Calculated properties

| crystal | space group | case | theory | remark | result |
|---|---|---|---|---|---|
| InGa2N3 | #36 | substitutional aluminum on the indium site (AlIn), 1 in 4 | PET-OMat-S (machine-learned potential) | - | substitution energy -2.81 eV |
| Fe2As (001) | #129 | 5.8 Å film | GGA-PBEsol | - | mean distance to the nearest neighbour 2.454 Å; distance between the film's outermost nuclei 3.531 Å; shortest distance between two atoms 2.425 Å |
| CrTiZrN3 (010) | #44 | 4.4 Å film | MACE-MPA-0 (machine-learned potential) | - | surface energy 1.27 J/m2 |
| SnSiO4 | #65 | neutral tin monovacancy (VSn), 24-atom cell | GGA-PBEsol | - | mean outward shift of the defect site's first shell of neighbours 0.109 Å; largest shift of a host atom 0.355 Å |
| Mg5SSe3Te (100) | #44 | 8.6 Å film | AM05 | doubtful: it includes the strain energy of another functional's geometry | surface energy 0.45 J/m2 |
| Zr3CN2 (10-10) | #164 | 8.5 Å film | RPBE | doubtful: it includes the strain energy of another functional's geometry | surface energy 2.41 J/m2 |
| AlBAs2 (11-20) | #160 | 9.2 Å film | GGA-PBEsol | - | electron affinity 4.59 eV |
| B2 TiRu (110) | - | 6.5 Å film | GGA-PBEsol | - | density of states within about 0.2 eV of the Fermi level 0.774 states/eV per atom |
| GeSiCSn | #156 | neutral tin monovacancy (VSn) (site 1 of 3), 36-atom cell, from the pure elements | GGA-PBE | doubtful: it includes the strain energy of another functional's geometry | defect formation energy 3.37 eV |
| L12 FeNi3 | #221 | neutral nickel monovacancy (VNi), 32-atom cell | GGA-PBEsol | - | mean outward shift of the defect site's first shell of neighbours -0.029 Å; largest shift of a host atom 0.064 Å |
| YSc3B8 | P6/mmm | S substituting for B (site 1 of 2), 1 in 16 | r²SCAN | - | density of states within about 0.4 eV of the Fermi level 0.261 states/eV per atom |
| Ge3Si5 | #160 | neutral silicon monovacancy (VSi) (site 5 of 5), 32-atom cell | GGA-PBEsol | - | mean outward shift of the defect site's first shell of neighbours -0.053 Å; largest shift of a host atom 0.466 Å |
| Mg3Au (0001) | #194 | 4.3 Å film | GGA-PBEsol | doubtful | density of states within about 0.2 eV of the Fermi level 0.363 states/eV per atom |
| TiPdSi2 (100) | #31 | 9.8 Å film | GGA-PBE | - | work function 4.43 eV |
| NbWMo2S8 | #25 | - | PBE+D3(BJ) | - | volume 17.5 Å³/atom |
| Mg2Cl3Br (11-20) | #187 | 4.3 Å film | PET-OMAD-S (machine-learned potential) | - | surface energy 0.06 J/m2 |
| RbO (100) | #71 | 8.3 Å film | WC | - | ionization energy 1.93 eV |
| Ga3P2As | #156 | - | rSCAN | - | calculated smallest direct gap 1.439 eV |
| MnIn2O4 | Fd-3m | - | MS2 | - | largest spin moment on one atom 4.477 μB |
| Al4PAs3 | #160 | - | r²SCAN | - | lattice constant a 3.978 Å; lattice constant c 38.96 Å |
| HfZrO4 | - | (001)-oriented slab, about 8 Å thick ({101} on the underlying tetragonal axes), with S for the outermost O | HSE06@PBE | - | calculated band gap 3.36 eV |
| TaTiO4 | Cmmm | (010) surface, 6.8 Å film | GGA-PBE | - | surface energy 0.39 J/m2 |
| NaCl-type CsCl (110) | - | 7.5 Å film | GGA-PBEsol | - | electron affinity 1.42 eV |
| SiO2 | I4/mcm | Sb substituting for Si, 1 in 8 | RPBE+D3 | - | net spin moment of the cell 1 μB; largest spin moment on one atom 0.247 μB |
| LiCrO2 | #12 | neutral lithium monovacancy (VLi), 32-atom cell, from the pure elements | WC | doubtful: it includes the strain energy of another functional's geometry | defect formation energy 3.03 eV |
| Ta2WPtSi3Ge | #6 | - | GGA-PBE | - | mean distance from Si to its 6 nearest neighbours 2.594 Å; mean distance from Ge to its 6 nearest neighbours 2.644 Å |
| Li3InCo2O6 | #12 | - | PET-OMat-S (machine-learned potential) | - | bulk modulus 117 GPa |
| MoSSe | - | substitutional bismuth on the molybdenum site (BiMo) (next to 4 S and 2 Se) in a sheet, 8.33% Bi | r²SCAN | - | net spin moment of the cell 1 μB; largest spin moment on one atom 0.364 μB |
| MgGeN2 (11-20) | #156 | 9.7 Å film | GGA-PBE | - | electron affinity 4.09 eV |
| VAl (110) | #123 | 7.6 Å film | GGA-PBE | - | surface energy 1.82 J/m2 |
| TaNbC2 | P-6m2 | (11-20) surface, 9.1 Å film | GGA-PBEsol | - | work function 3.98 eV |
| CoNi2 | - | (0001)-oriented slab, about 12 Å thick ({111} on the underlying cubic axes), with Pt for the outermost Ni | optB88-vdW | - | work function 5.46 eV |